First-principles data

When LuNiB4 [Pbam] is calculated with r²SCAN, the E_f is -0.59 eV atom⁻¹. We ran r2SCAN+rVV10 on NdSeS [Immm] and found that its E_f is -1.98 eV atom⁻¹.